Simulation summary

compound  space group  theory  remark  density of states within about 0.4 eV of the Fermi level [states/eV per atom]
Ni3RuSi8  Pm-3m  PBEsol  doubtful  0.237